Relaxed structures from a DFT study of these cases:
- a 2-atom Pt cluster on bare Ge(100), with buckled dimers (p(2×2))
- a single Pt adatom on bare Ge(100), with buckled dimers (p(2×2))
- a 3-atom Pt cluster on bare Ge(100), with buckled dimers (p(2×2))

They can include metastable forms and reference structures, such as a clean host or a free molecule. Learned potentials proposed many of the starting structures, and made any amorphous part.

A slab (Ge56H16Pt), relaxed in r2SCAN+rVV10 with the first 32 atoms held:
73
Lattice="11.3135 0 0 0 11.3135 0 0 0 28.2" pbc="T T F"
H 3.683 0.842 2.007
H 9.322 0.855 2
H 4.815 1.974 2.007
H 10.459 1.992 2
H 0.855 3.665 2
H 6.499 3.683 2.007
H 1.992 4.802 2
H 7.63 4.815 2.007
H 3.665 6.512 2
H 9.34 6.499 2.007
H 4.802 7.648 2
H 10.472 7.63 2.007
H 0.842 9.34 2.007
H 6.512 9.322 2
H 1.974 10.472 2.007
H 7.648 10.459 2
Ge 2.828 0 2.938
Ge 8.485 0 2.938
Ge 0 2.828 2.938
Ge 5.657 2.828 2.938
Ge 2.828 5.657 2.938
Ge 8.485 5.657 2.938
Ge 0 8.485 2.938
Ge 5.657 8.485 2.938
Ge 1.414 1.414 4.352
Ge 7.071 1.414 4.352
Ge 4.243 4.242 4.352
Ge 9.899 4.242 4.352
Ge 1.414 7.071 4.352
Ge 7.071 7.071 4.352
Ge 4.243 9.899 4.352
Ge 9.899 9.899 4.352
Ge 11.298 0.023 5.762
Ge 8.525 2.79 5.767
Ge 2.79 2.858 5.757
Ge 0.012 5.646 5.761
Ge 5.657 5.659 5.752
Ge 2.861 8.449 5.763
Ge 8.448 8.524 5.761
Ge 5.665 11.302 5.763
Ge 4.214 1.422 7.091
Ge 7.099 4.231 7.096
Ge 9.875 7.076 7.086
Ge 1.426 9.897 7.083
Ge 4.279 7.054 7.233
Ge 9.919 1.412 7.279
Ge 1.39 4.243 7.251
Ge 7.051 9.914 7.257
Ge 5.658 2.819 8.462
Ge 8.501 5.647 8.494
Ge 11.284 8.519 8.459
Ge 2.826 11.305 8.498
Ge 2.871 5.619 8.676
Ge 5.66 8.475 8.71
Ge 8.486 11.302 8.722
Ge -0.001 2.844 8.764
Ge 1.433 7.191 9.901
Ge 7.074 1.539 10.05
Ge 7.228 7.105 10.048
Ge 1.559 1.44 10.086
Ge 4.216 4.07 10.064
Ge 9.772 4.282 10.089
Ge 4.055 9.778 10.077
Ge 9.87 9.755 10.081
Ge 4.885 0.666 10.84
Ge 6.354 4.961 10.832
Ge 0.629 10.658 11.042
Ge 10.62 6.329 11.282
Pt 2.194 8.929 11.43
Ge 3.253 2.391 11.696
Ge 8.028 3.269 11.672
Ge 8.842 8.109 11.717
Ge 1.238 7.053 12.583

A slab (Ge56H16Pt), relaxed in PBEsol with the first 32 atoms held:
73
Lattice="11.3135 0 0 0 11.3135 0 0 0 28.2" pbc="T T F"
H 3.683 0.842 2.007
H 9.322 0.855 2
H 4.815 1.974 2.007
H 10.459 1.992 2
H 0.855 3.665 2
H 6.499 3.683 2.007
H 1.992 4.802 2
H 7.63 4.815 2.007
H 3.665 6.512 2
H 9.34 6.499 2.007
H 4.802 7.648 2
H 10.472 7.63 2.007
H 0.842 9.34 2.007
H 6.512 9.322 2
H 1.974 10.472 2.007
H 7.648 10.459 2
Ge 2.828 0 2.938
Ge 8.485 0 2.938
Ge 0 2.828 2.938
Ge 5.657 2.828 2.938
Ge 2.828 5.657 2.938
Ge 8.485 5.657 2.938
Ge 0 8.485 2.938
Ge 5.657 8.485 2.938
Ge 1.414 1.414 4.352
Ge 7.071 1.414 4.352
Ge 4.243 4.242 4.352
Ge 9.899 4.242 4.352
Ge 1.414 7.071 4.352
Ge 7.071 7.071 4.352
Ge 4.243 9.899 4.352
Ge 9.899 9.899 4.352
Ge 11.3 0.022 5.764
Ge 8.53 2.788 5.772
Ge 2.788 2.858 5.762
Ge 0.007 5.649 5.766
Ge 5.657 5.659 5.757
Ge 2.864 8.449 5.769
Ge 8.443 8.525 5.767
Ge 5.664 11.302 5.765
Ge 4.207 1.411 7.099
Ge 7.097 4.227 7.106
Ge 9.866 7.076 7.102
Ge 1.425 9.894 7.094
Ge 4.283 7.057 7.246
Ge 9.923 1.408 7.287
Ge 1.389 4.25 7.255
Ge 7.046 9.916 7.266
Ge 5.655 2.807 8.466
Ge 8.488 5.645 8.528
Ge 11.292 8.509 8.478
Ge 2.829 11.292 8.523
Ge 2.88 5.612 8.686
Ge 5.654 8.485 8.735
Ge 8.493 11.293 8.729
Ge 0.001 2.847 8.77
Ge 1.439 7.18 9.923
Ge 1.586 1.476 10.095
Ge 7.089 1.541 10.054
Ge 4.24 4.073 10.067
Ge 9.758 4.256 10.113
Ge 7.251 7.154 10.091
Ge 4.048 9.773 10.126
Ge 9.887 9.763 10.103
Ge 4.879 0.697 10.82
Ge 6.395 4.978 10.816
Ge 0.663 10.682 11.027
Ge 10.608 6.321 11.276
Pt 2.183 8.923 11.457
Ge 3.272 2.417 11.723
Ge 8.02 3.258 11.699
Ge 8.884 8.123 11.765
Ge 1.193 7.085 12.621

A slab (Ge56H16Pt), relaxed in rev-vdW-DF2 with the first 32 atoms held:
73
Lattice="11.3135 0 0 0 11.3135 0 0 0 28.2" pbc="T T F"
H 3.683 0.842 2.007
H 9.322 0.855 2
H 4.815 1.974 2.007
H 10.459 1.992 2
H 0.855 3.665 2
H 6.499 3.683 2.007
H 1.992 4.802 2
H 7.63 4.815 2.007
H 3.665 6.512 2
H 9.34 6.499 2.007
H 4.802 7.648 2
H 10.472 7.63 2.007
H 0.842 9.34 2.007
H 6.512 9.322 2
H 1.974 10.472 2.007
H 7.648 10.459 2
Ge 2.828 0 2.938
Ge 8.485 0 2.938
Ge 0 2.828 2.938
Ge 5.657 2.828 2.938
Ge 2.828 5.657 2.938
Ge 8.485 5.657 2.938
Ge 0 8.485 2.938
Ge 5.657 8.485 2.938
Ge 1.414 1.414 4.352
Ge 7.071 1.414 4.352
Ge 4.243 4.242 4.352
Ge 9.899 4.242 4.352
Ge 1.414 7.071 4.352
Ge 7.071 7.071 4.352
Ge 4.243 9.899 4.352
Ge 9.899 9.899 4.352
Ge 11.302 0.021 5.796
Ge 8.525 2.79 5.805
Ge 2.792 2.857 5.794
Ge 0.009 5.648 5.794
Ge 5.661 5.654 5.783
Ge 2.858 8.452 5.803
Ge 8.447 8.523 5.798
Ge 5.663 11.306 5.795
Ge 4.216 1.419 7.167
Ge 7.1 4.236 7.174
Ge 9.876 7.076 7.16
Ge 1.424 9.9 7.168
Ge 9.923 1.409 7.341
Ge 1.388 4.246 7.311
Ge 4.283 7.051 7.29
Ge 7.047 9.918 7.318
Ge 5.661 2.816 8.574
Ge 8.502 5.649 8.612
Ge 11.276 8.522 8.578
Ge 2.835 11.303 8.619
Ge 2.879 5.616 8.765
Ge 5.662 8.468 8.8
Ge 8.491 11.295 8.813
Ge 0 2.844 8.857
Ge 1.423 7.172 10.035
Ge 1.567 1.461 10.225
Ge 7.093 1.535 10.184
Ge 4.202 4.064 10.201
Ge 9.773 4.267 10.227
Ge 7.238 7.13 10.192
Ge 9.846 9.747 10.233
Ge 4.061 9.755 10.222
Ge 4.878 0.673 11.006
Ge 6.362 4.96 10.987
Ge 0.628 10.66 11.207
Ge 10.634 6.317 11.475
Pt 2.196 8.908 11.596
Ge 3.228 2.421 11.909
Ge 8.052 3.242 11.875
Ge 8.83 8.117 11.933
Ge 1.301 7.01 12.8

A slab (Ge56H16Pt2), relaxed in r2SCAN+rVV10 with the first 32 atoms held:
74
Lattice="11.3135 0 0 0 11.3135 0 0 0 28.2" pbc="T T F"
H 3.683 0.842 2.007
H 9.322 0.855 2
H 4.815 1.974 2.007
H 10.459 1.992 2
H 0.855 3.665 2
H 6.499 3.683 2.007
H 1.992 4.802 2
H 7.63 4.815 2.007
H 3.665 6.512 2
H 9.34 6.499 2.007
H 4.802 7.648 2
H 10.472 7.63 2.007
H 0.842 9.34 2.007
H 6.512 9.322 2
H 1.974 10.472 2.007
H 7.648 10.459 2
Ge 2.828 0 2.938
Ge 8.485 0 2.938
Ge 0 2.828 2.938
Ge 5.657 2.828 2.938
Ge 2.828 5.657 2.938
Ge 8.485 5.657 2.938
Ge 0 8.485 2.938
Ge 5.657 8.485 2.938
Ge 1.414 1.414 4.352
Ge 7.071 1.414 4.352
Ge 4.243 4.242 4.352
Ge 9.899 4.242 4.352
Ge 1.414 7.071 4.352
Ge 7.071 7.071 4.352
Ge 4.243 9.899 4.352
Ge 9.899 9.899 4.352
Ge 5.646 5.662 5.747
Ge 11.29 0.011 5.759
Ge 8.513 2.799 5.779
Ge 2.798 2.857 5.768
Ge 11.306 5.649 5.777
Ge 2.867 8.446 5.75
Ge 8.468 8.518 5.758
Ge 5.677 11.306 5.754
Ge 4.232 1.41 7.104
Ge 7.036 4.211 7.113
Ge 9.828 7.053 7.135
Ge 1.373 9.829 7.066
Ge 4.271 7.048 7.228
Ge 7.145 9.993 7.226
Ge 9.921 1.407 7.273
Ge 1.394 4.244 7.252
Ge 2.77 11.264 8.42
Ge 5.696 2.74 8.533
Ge 8.418 5.61 8.542
Ge 11.297 8.438 8.508
Ge 5.733 8.505 8.589
Ge 11.294 2.852 8.745
Ge 2.808 5.653 8.674
Ge 8.542 0.046 8.807
Ge 4.34 10.082 9.866
Ge 4.321 4.231 10.012
Ge 7.364 7.33 10.017
Ge 1.445 1.306 10.08
Ge 9.738 4.244 10.135
Ge 1.535 7.215 10.091
Ge 9.993 9.8 10.109
Ge 7.178 1.641 10.174
Ge 3.653 2.025 10.838
Ge 10.676 6.411 10.788
Pt 5.046 7.466 11.026
Ge 0.878 10.432 11.072
Ge 6.206 5.296 11.177
Pt 2.745 8.935 11.318
Ge 5.423 0.344 11.415
Ge 9.028 8.104 11.68
Ge 8.014 3.421 11.807
Ge 4.701 9.345 12.695

A slab (Ge56H16Pt2), relaxed in PBEsol with the first 32 atoms held:
74
Lattice="11.3135 0 0 0 11.3135 0 0 0 28.2" pbc="T T F"
H 3.683 0.842 2.007
H 9.322 0.855 2
H 4.815 1.974 2.007
H 10.459 1.992 2
H 0.855 3.665 2
H 6.499 3.683 2.007
H 1.992 4.802 2
H 7.63 4.815 2.007
H 3.665 6.512 2
H 9.34 6.499 2.007
H 4.802 7.648 2
H 10.472 7.63 2.007
H 0.842 9.34 2.007
H 6.512 9.322 2
H 1.974 10.472 2.007
H 7.648 10.459 2
Ge 2.828 0 2.938
Ge 8.485 0 2.938
Ge 0 2.828 2.938
Ge 5.657 2.828 2.938
Ge 2.828 5.657 2.938
Ge 8.485 5.657 2.938
Ge 0 8.485 2.938
Ge 5.657 8.485 2.938
Ge 1.414 1.414 4.352
Ge 7.071 1.414 4.352
Ge 4.243 4.242 4.352
Ge 9.899 4.242 4.352
Ge 1.414 7.071 4.352
Ge 7.071 7.071 4.352
Ge 4.243 9.899 4.352
Ge 9.899 9.899 4.352
Ge 5.652 5.657 5.745
Ge 2.872 8.442 5.75
Ge 11.297 0.004 5.763
Ge 8.518 2.794 5.784
Ge 2.799 2.858 5.772
Ge 11.307 5.649 5.779
Ge 8.469 8.518 5.764
Ge 5.679 11.302 5.762
Ge 4.226 1.404 7.113
Ge 7.033 4.202 7.118
Ge 9.831 7.052 7.144
Ge 1.375 9.812 7.075
Ge 4.277 7.045 7.222
Ge 7.158 10 7.242
Ge 9.929 1.399 7.277
Ge 1.394 4.245 7.255
Ge 2.75 11.268 8.439
Ge 5.694 2.728 8.548
Ge 8.426 5.601 8.55
Ge 11.31 8.419 8.536
Ge 5.731 8.5 8.596
Ge 11.304 2.845 8.747
Ge 2.817 5.659 8.67
Ge 8.562 0.044 8.829
Ge 4.365 10.111 9.867
Ge 4.341 4.267 10.019
Ge 7.439 7.388 10.011
Ge 1.46 1.323 10.108
Ge 9.758 4.241 10.134
Ge 1.588 7.224 10.12
Ge 10.017 9.797 10.135
Ge 7.205 1.654 10.183
Ge 3.709 2.027 10.803
Ge 10.699 6.426 10.773
Pt 5.096 7.485 10.976
Ge 6.282 5.316 11.096
Ge 0.926 10.423 11.067
Pt 2.796 8.942 11.327
Ge 5.467 0.347 11.453
Ge 9.068 8.104 11.731
Ge 8.023 3.452 11.809
Ge 4.776 9.348 12.669

A slab (Ge56H16Pt2), relaxed in rev-vdW-DF2 with the first 32 atoms held:
74
Lattice="11.3135 0 0 0 11.3135 0 0 0 28.2" pbc="T T F"
H 3.683 0.842 2.007
H 9.322 0.855 2
H 4.815 1.974 2.007
H 10.459 1.992 2
H 0.855 3.665 2
H 6.499 3.683 2.007
H 1.992 4.802 2
H 7.63 4.815 2.007
H 3.665 6.512 2
H 9.34 6.499 2.007
H 4.802 7.648 2
H 10.472 7.63 2.007
H 0.842 9.34 2.007
H 6.512 9.322 2
H 1.974 10.472 2.007
H 7.648 10.459 2
Ge 2.828 0 2.938
Ge 8.485 0 2.938
Ge 0 2.828 2.938
Ge 5.657 2.828 2.938
Ge 2.828 5.657 2.938
Ge 8.485 5.657 2.938
Ge 0 8.485 2.938
Ge 5.657 8.485 2.938
Ge 1.414 1.414 4.352
Ge 7.071 1.414 4.352
Ge 4.243 4.242 4.352
Ge 9.899 4.242 4.352
Ge 1.414 7.071 4.352
Ge 7.071 7.071 4.352
Ge 4.243 9.899 4.352
Ge 9.899 9.899 4.352
Ge 11.295 0.005 5.798
Ge 8.512 2.799 5.816
Ge 2.802 2.854 5.806
Ge 5.648 5.66 5.779
Ge 11.301 5.652 5.812
Ge 2.866 8.448 5.79
Ge 8.469 8.513 5.795
Ge 5.676 11.307 5.789
Ge 4.223 1.395 7.181
Ge 7.022 4.203 7.185
Ge 9.817 7.041 7.213
Ge 1.37 9.819 7.155
Ge 9.925 1.406 7.334
Ge 1.396 4.251 7.31
Ge 4.28 7.053 7.29
Ge 7.152 9.999 7.284
Ge 5.686 2.723 8.64
Ge 11.287 8.42 8.629
Ge 2.765 11.256 8.555
Ge 8.401 5.601 8.657
Ge 5.737 8.512 8.691
Ge 11.303 2.853 8.833
Ge 2.817 5.664 8.763
Ge 8.548 0.042 8.906
Ge 4.374 10.091 10.026
Ge 4.335 4.258 10.146
Ge 1.436 1.31 10.226
Ge 1.578 7.24 10.232
Ge 7.375 7.367 10.157
Ge 7.187 1.629 10.301
Ge 9.75 4.236 10.258
Ge 9.976 9.787 10.256
Ge 3.677 2.03 11.001
Ge 10.685 6.438 10.961
Pt 5.056 7.415 11.237
Ge 6.26 5.265 11.346
Ge 0.879 10.423 11.264
Pt 2.781 8.942 11.522
Ge 5.46 0.316 11.666
Ge 8.996 8.132 11.913
Ge 8.063 3.375 11.999
Ge 4.753 9.235 12.951
